HSE06 on r2SCAN geometries gives In-doped Ge (Fd-3m, 6.8×10²⁰ cm⁻³, 1.56 at.% substitutional In) (regularly spaced neutral dopants, constrained to the pristine r2SCAN cell, no SO coupling, CBM assigned to the L point) (remark: this method missed its lab check; the band edge that is followed isn't the host's outermost in this method) a theoretical band gap change of the undoped host at the same hole concentration in a jellium background of -0.015 eV.
r2SCAN+rVV10 gives Lu/Ta co-doped tetragonal ZrO₂ (P42/nmc) with 6.25% Lu and 6.25% Ta on the cation sites (fully relaxed, single Zr₂₈Lu₂Ta₂O₆₄ SQS) (remark: not checked against measurements) a mean optical dielectric constant of 5.07.
PBEsol predicts that the band of the O-H stretch of hydrogen-bonded OH bonded to Ta (one mode per cell) on amorphous Ta₂O₅ surface model (OH coverage = 4.7 nm⁻²) (simulation cell of 1.3 nm²) (remark: one small patch, and a learned potential made the glass) has a d_avg of the bonds involved in the stretching mode of 1.010 Å.
r2SCAN predicts that the Mn–vacancy complex (Mn_Ga–V_Ga) in wurtzite GaN (net magnetization 1 μB (q = +2), 2 μB (q = +1)) (remark: the spin is unsure; may be a broken-symmetry spin state; such energies were too low in their lab check) has a classical (Franck-Condon) emission energy for radiative electron capture at charge +2 of 1.92 eV and a vertical absorption energy for exciting a valence band electron to the defect at charge +2 of 0.44 eV.
HSE06 (relaxed in HSE06) predicts that oxygen vacancy in amorphous mixed In–Ga oxide, metal ratio In:Ga = 1:2 (sample-averaged) (remark: a learned potential made the glass; not checked against measurements; the RPA puts such levels lower in energy) has a CTL (+2/0) depth from the CBM, most stable site at each charge of -0.11 eV.
HISS gives an O vacancy near the interface of amorphous Al2O3 on amorphous In3GaZn2O8 (2.6 Å into the amorphous In3GaZn2O8 from interface 1, total charge 0, reaction: the O vacancy + H2 → 2 H on its cations) (remark: one path at one site in one model; the reactants have a lower arrangement; not checked against measurements) an E_a,fwd of 0.18 eV and a reaction energy ΔE_r (E_FS − E_IS) of -0.99 eV.
LC-ωPBE-D3(BJ)/SMD//B3LYP-D4 gives the aqueous cleavage of the Si-N bond of Si(NH2)2F-N(SiH3)2 (a cluster model of silicon nitride) by acid hydrolysis with H3O⁺ (3 further explicit waters, etchant at 1 mol/L, associative path) (remark: this method missed its lab check) a ΔG (separated reactants → TS4, Si–O bond forms, T = 25 °C) of -40.6 kJ mol⁻¹, a free energy of the adduct INT4 relative to the isolated reactants at 25 °C of -59.6 kJ mol⁻¹, a Gibbs free energy of the fifth transition state (3 H transfers) relative to the separated reactants at 25 °C of -18.1 kJ mol⁻¹, a free-energy difference at 25 °C (fifth intermediate, an adduct, minus separated reactants) of -65.7 kJ mol⁻¹, a ΔG(TS6, Si–N cleavage) vs. separated reactants at 25 °C of -47.3 kJ mol⁻¹ and a Gibbs free energy change from the separated reactants to the product complex at 25 °C of -92.7 kJ mol⁻¹.
r2SCAN-D4//PBE0-D3(BJ) gives the gas-phase reaction vtms → Si(CH3)2(CHCH2) + CH3 (vtms: vinyltrimethylsilane, SiC5H12) a reaction enthalpy at 298 K of 344.6 kJ mol⁻¹.
r2SCAN predicts that an unsaturated bond on a Si atom bonded to three O atoms, close to the interface of SiO₂ on Si(111) (depth 4.8 Å from interface 2 into amorphous SiO₂, E_F at VBM(Si), relative to gas-phase H₂ molecules) (remark: one site in one model; not checked against measurements) has a formation energy in charge state +1, referenced to the H-passivated site of 2.29 eV and a formation energy in charge state 0, referenced to the H-passivated site of 1.95 eV.
LAK on r2SCAN geometries predicts that an In atom (bonded to 5 O at 2.08 to 2.22 Å) in amorphous In-Ga-Zn oxide (In:Ga:Zn = 4:2:3) (defect-free, quenched sample 1) (remark: such values missed their lab check, which had only other elements; a learned potential made the glass; the sign means little, as η is near 1) has a C_Q (e²qQ/h) of ¹¹⁵In of 151 MHz.
r2SCAN predicts that Al at the Σ13 (510)[001] symmetric tilt grain boundary in fcc Cu (substituting for Cu 1.9 Å from the boundary plane, one solute atom per 0.98 nm²) (remark: this method missed its lab check) has a ΔE_seg (bulk Cu substitutional reference, negative = exothermic segregation) of -0.03 eV.
r2SCAN with semicore states gives an O atom (bonded to 1 In, 1 Ga and 1 Zn at 2.01 to 2.12 Å) in amorphous InGaZnO4 (cooled at 270 K/ps) (defect-free, quenched sample 3) (remark: such values missed their lab check; a learned potential made the glass) a ¹⁷O C_Q of 3.09 MHz.
optB88-vdW//rev-vdW-DF2 gives SiBr₃N(CH₃)₂ on Si-terminated TaSi₂(101̄2) (remark: the same calculation in rev-vdW-DF2 missed its lab check) an adsorbate binding energy (negative = attractive) of -0.92 eV and a formation energy with gas-phase CH₄, NH₃, SiH₄, HBr and H₂ molecules as reference of -1.99 eV.
PBE0-D3(BJ) predicts that the gas-phase reaction Al(CH3CH(CH2)CH3)2(EtCp) → AlH(CH3CH(CH2)CH3)(EtCp) + CH3C(CH2)CH3 (remark: the same calculation in ωB97M-V missed its lab check on main-group barriers) has an activation enthalpy at 298 K (one step) of 132.0 kJ mol⁻¹ and a transition-state entropy relative to reactants at 298 K and 1 bar, one step of -7 J/(mol K).
ωB97M-V//ωB97X-D3(BJ) gives gaseous HfCp2(OMe)⁻ (singlet, anion of: bis(cyclopentadienyl)(methoxo)hafnium) (remark: more diffuse functions might bind the anion more; the ion is at best metastable) a triplet energy relative to the singlet (without ZPE) of 0.48 eV.
scalar-relativistic MP2 gives an isolated pair of neutral H and Os atoms (lowest electronic state found, relative to the separate atoms) (remark: not checked against measurements; less sure, as one determinant describes the pair poorly) an interaction energy at a separation of 0.07 Å of 8260.6 eV, an interaction energy at a separation of 0.1 Å of 4703.5 eV, an interaction energy at a separation of 0.125 Å of 3218.9 eV, an interaction energy at a separation of 0.15 Å of 2303.3 eV and an interaction energy at a separation of 0.3 Å of 507.8 eV.